First-principles data

We ran HSE06 hybrid DFT on a germanium substitutional on nitrogen in Al2NP [P-4m2, No. 115] (1 in every 8 substituted) (remark: doubtful: it includes the strain energy of another functional's geometry) and found that its substitution energy E_sub is 2.77 eV.
When a tin substitutional on phosphorus in Ag3PSe4 [Pmn21, No. 31] (1 in every 4 substituted) is calculated with DFT (PBEsol), the substitution energy E_sub is -0.33 eV.
We ran TM on a bismuth substitutional on lead in PbMgF6 [R-3, No. 148] (1 in every 4 substituted) (remark: doubtful: it includes the strain energy of another functional's geometry) and found that its substitution energy E_sub is -0.37 eV.
When a gold substitutional on tungsten in AlWO4 [C2/m, No. 12] (1 in every 6 substituted) is calculated with r2SCAN meta-GGA (remark: doubtful: it includes the strain energy of another functional's geometry), the substitution energy E_sub is 7.59 eV.
We ran r2SCAN meta-GGA on Bi substituting for Pt in Pt2Al3 [P-3m1] (1 in 12) and found that its substitution energy E_sub is 5.59 eV.
We ran DFT (PBEsol) on Ni substituting for Ir in Hf2MnIr [Fm-3m] (1 in 8) and found that its substitution energy E_sub is 1.45 eV.
We ran HSE06 hybrid DFT on Ag substituting for Cu in Pt5Cu2Ga [Pbam] (1 in 8) and found that its substitution energy E_sub is 0.80 eV.
We ran r2SCAN meta-GGA on a silver substitutional on gold in Sn3Au2 [R-3c, No. 167] (1 in every 12 substituted) and found that its substitution energy E_sub is 0.65 eV.
We ran PET-OMat-S (machine-learned potential) on a tantalum substitutional on titanium in GaTiMg2 [P4/mmm, No. 123] (1 in every 8 substituted) and found that its substitution energy E_sub is 0.85 eV.
When a tungsten substitutional on aluminum in trititanium aluminide [P63/mmc, No. 194] (1 in every 6 substituted) is calculated with rev-vdW-DF2 (remark: doubtful: it includes the strain energy of another functional's geometry), the substitution energy E_sub is 1.95 eV.
When a selenium substitutional on phosphorus in Al4N3P [P3m1, No. 156] (1 in every 4 substituted) is calculated with DFT (PBEsol), the substitution energy E_sub is 0.34 eV.
When a selenium substitutional on palladium in kotulskite (palladium monotelluride) [P63/mmc, No. 194] (1 in every 16 substituted) is calculated with r2SCAN+D3(BJ)-ATM, the substitution energy E_sub is 1.80 eV.
We ran r2SCAN meta-GGA on a platinum substitutional on cobalt in CoU [I213, No. 199] (1 in every 16 substituted) and found that its substitution energy E_sub is -0.58 eV.
We ran HSE06 hybrid DFT on an yttrium substitutional on calcium in dicalcium aluminate [Ima2, No. 46] (1 in every 8 substituted) and found that its substitution energy E_sub is 0.65 eV.
We ran BEEF-vdW on a potassium substitutional on lanthanum in Pt2Ir3La [P6/mmm, No. 191] (1 in every 6 substituted) (remark: doubtful: it includes the strain energy of another functional's geometry) and found that its substitution energy E_sub is 4.67 eV.
We ran DFT (PBEsol) on a tellurium substitutional on platinum in CoPtO2 delafossite (1 in every 7 substituted) and found that its substitution energy E_sub is 0.36 eV.
When an aluminum substitutional on tungsten in tetragonal tungsten(VI) oxide [P4/ncc, No. 130] (1 in every 8 substituted) is calculated with HSE06 hybrid DFT (remark: doubtful: it includes the strain energy of another functional's geometry), the substitution energy E_sub is 5.21 eV.
We ran MACE-MPA-0 (machine-learned potential) on a lanthanum substitutional on thorium in cubic Laves phase ThMg2 (1 in every 8 substituted) and found that its substitution energy E_sub is -0.33 eV.
We ran OFR2 on Al substituting for Ge in Zr5SnGe2 [Fmmm] (1 in 8) (remark: doubtful: it includes the strain energy of another functional's geometry) and found that its substitution energy E_sub is 1.08 eV.
We ran DFT-LDA on a gallium substitutional on cadmium (site 4 of 4) in ordered Cd0.8Hg0.2Se0.2Te0.8 [Cm, No. 8] (1 in every 12 substituted) (remark: doubtful: it includes the strain energy of another functional's geometry) and found that its substitution energy E_sub is 0.66 eV.
We ran PET-OMat-S (machine-learned potential) on In substituting for Ga (site 1 of 3) in Mg2PdGa8 [Cmmm] (1 in 24) (remark: doubtful: it relaxed to a cell whose proportions differ from the given one's by over 8%) and found that its substitution energy E_sub is 0.13 eV.
We ran BEEF-vdW on a chromium substitutional on vanadium (next to 3 S and 3 Se) in ordered VPtS1.5Se2.5 [P1, No. 1] (1 in every 4 substituted) (remark: doubtful: it includes the strain energy of another functional's geometry) and found that its substitution energy E_sub is 0.48 eV.
When a zinc substitutional on silver in silver selenate [Fddd, No. 70] (1 in every 8 substituted) is calculated with optB88-vdW (remark: doubtful: it includes the strain energy of another functional's geometry), the substitution energy E_sub is -1.21 eV.
When Al substituting for Ge in Cu2ZnGeTe4 [I-4] (1 in 5) is calculated with r2SCAN+D3(BJ)-ATM (remark: doubtful), the substitution energy E_sub is -1.28 eV.
We ran HSE06 hybrid DFT on Au substituting for Ni (site 2 of 3) in Ni8In2Bi [P4/mmm] (1 in 32) and found that its substitution energy E_sub is -0.12 eV.
When a mercury substitutional on zinc in ZnCs3H5 [I4/mcm, No. 140] (1 in every 4 substituted) is calculated with HSE06 hybrid DFT, the substitution energy E_sub is 0.74 eV.
When a tungsten substitutional on vanadium in A15 CoV3 (1 in every 24 substituted) is calculated with AM05 (remark: doubtful: it includes the strain energy of another functional's geometry), the substitution energy E_sub is 0.45 eV.
When N substituting for O (4-fold site) in Rb2Li2ThO4 [C2/m] (1 in 16) is calculated with DFT (PBEsol), the substitution energy E_sub is 5.35 eV.
When an aluminum substitutional on niobium in Nb3S4 [P63/m, No. 176] (1 in every 12 substituted) is calculated with OFR2 (remark: doubtful: it includes the strain energy of another functional's geometry), the substitution energy E_sub is 1.29 eV.
We ran HSE06 hybrid DFT on Ga substituting for Cu in infinite-layer SrCuO2 [P4/mmm] (1 in 8) and found that its substitution energy E_sub is -2.28 eV.
We ran HSE06 hybrid DFT on a tantalum substitutional on aluminum in monoclinic aluminum niobate (1 in every 6 substituted) (remark: doubtful) and found that its substitution energy E_sub is 2.37 eV.
We ran SOGGA on a gold substitutional on silver (3-fold site) in BiAg2O3 [Pnn2, No. 34] (1 in every 8 substituted) (remark: doubtful: it includes the strain energy of another functional's geometry) and found that its substitution energy E_sub is 0.57 eV.